| crystal | symmetry | case | functional | remark | result |
|---|---|---|---|---|---|
| MoReS4 | - | neutral rhenium monovacancy in a sheet, 36-atom supercell | PBE | - | N(E) within ~0.4 eV of EF 0.177 states/eV per atom |
| TaTi3Si4 | Pmmm | - | WC | - | N(E) within ~0.4 eV of EF 0.599 states/eV per atom |
| CoCu3Al2 | R-3m | platinum-for-copper substitution (8-fold site), dopant: Pt, 8.33% | PBEsol | - | N(E) within ~0.4 eV of EF 0.754 states/eV per atom; spin polarisation in the vicinity of the Fermi level -23.53 %; cell spin magnetic moment 2.622 Bohr magnetons; max. atomic spin moment ms 0.666 Bohr magnetons |
| Ti2HfCN2 | P3m1 | neutral nitrogen monovacancy (next to 3 Hf and 3 Ti), +2.4% biaxial strain in the (0001) plane, 24-atom supercell | PBEsol | - | N(E) within ~0.4 eV of EF 0.336 states/eV per atom |
| HfWS2Se2 | P3m1 | neutral selenium monovacancy (next to 3 Hf), 24-atom supercell | optB88-vdW | - | N(E) within ~0.4 eV of EF 0.240 states/eV per atom |
| ZrTa5C6 | P-3m1 | Sc substituting for Ta (site 3 of 3), 6.67% Sc | r2SCAN | - | N(E) within ~0.4 eV of EF 0.274 states/eV per atom |
| LiAlSi | P4/nmm | - | WC | - | N(E) within ~0.4 eV of EF 0.175 states/eV per atom |
| TaWMo2N4 | P3m1 | neutral tantalum monovacancy, 32-atom supercell | LDA | - | N(E) within ~0.4 eV of EF 0.339 states/eV per atom |
| Fe3Co | R-3m | Zn substituting for Co, 20% Zn | PBE | - | N(E) within ~0.4 eV of EF 0.841 states/eV per atom; spin polarisation in the vicinity of the Fermi level 0.95 %; cell spin magnetic moment 40.08 Bohr magnetons; max. atomic spin moment ms 2.310 Bohr magnetons |
| ordered W0.5Mo0.5Ge0.5Si1.5 | Cm | - | PBEsol | - | N(E) within ~0.4 eV of EF 0.159 states/eV per atom |
| anti-Th3P4-type La4Sb3 | - | neutral lanthanum monovacancy, 28-atom supercell | PBE+D4 | doubtful | N(E) within ~0.4 eV of EF 0.810 states/eV per atom |
| NbWS2Se2 | P3m1 | iron-for-niobium substitution, on 1 of 4 sublattice sites | LDA | doubtful | N(E) within ~0.4 eV of EF 0.164 states/eV per atom |
| Co4Cu5Si3 | P-43m | - | PBEsol | - | N(E) within ~0.4 eV of EF 0.798 states/eV per atom |
| BaNiS2 | P4/nmm | Fe substituting for Ni, 25% Fe | PBEsol | doubtful | N(E) within ~0.4 eV of EF 0.523 states/eV per atom; spin polarisation in the vicinity of the Fermi level -3.34 %; cell spin magnetic moment 1.585 Bohr magnetons; max. atomic spin moment ms 2.282 Bohr magnetons |
| GeFe2O4 | I41/amd | Ga substituting for Ge, 1 in 4 | LDA | - | N(E) within ~0.4 eV of EF 0.503 states/eV per atom; spin polarisation in the vicinity of the Fermi level -73.88 %; cell spin magnetic moment 33.01 Bohr magnetons; max. atomic spin moment ms 3.596 Bohr magnetons |
| IrAuAg2 | Pmm2 | - | LDA | - | N(E) within ~0.4 eV of EF 0.673 states/eV per atom |
| WVS2Te2 | P3m1 | iodine-for-tellurium substitution (next to 3 V), on 1 of 8 sublattice sites | LDA | doubtful | N(E) within ~0.4 eV of EF 0.370 states/eV per atom; spin polarisation in the vicinity of the Fermi level -9.97 % |
| ScCd3 | P63/mmc | neutral Cd vacancy, 24-atom cell | r2SCAN | - | N(E) within ~0.4 eV of EF 0.599 states/eV per atom |
| PtNi3GeSi | P3m1 | palladium-for-platinum substitution (10-fold site), dopant: Pd, 16.7% | PBEsol | - | N(E) within ~0.4 eV of EF 0.489 states/eV per atom |
| HfSeTe | P3m1 | Bi substituting for Se, 1 in 9 | LDA | - | N(E) within ~0.4 eV of EF 0.317 states/eV per atom |
| PtNi2CuAl6 | P3m1 | Si substituting for Al (next to 6 Ni), 1 in 18 | PBEsol | - | N(E) within ~0.4 eV of EF 0.212 states/eV per atom |
| CsCl-type CoFe | - | neutral cobalt-on-iron antisite, 32-atom supercell | PBEsol | - | N(E) within ~0.4 eV of EF 0.769 states/eV per atom; spin polarisation in the vicinity of the Fermi level -57.57 %; cell spin magnetic moment 70.46 Bohr magnetons; max. atomic spin moment ms 2.745 Bohr magnetons |
| ordered NbWS2.5Se1.5 | Pm | - | MS2 | doubtful: the average over energy may be far from the value at the Fermi level itself, and can even change the other way | N(E) within ~0.4 eV of EF 0.349 states/eV per atom |
| CaGaGe | P6_3/mmc | aluminum-for-germanium substitution, on 1 of 12 sublattice sites | PBE | - | N(E) within ~0.4 eV of EF 0.201 states/eV per atom |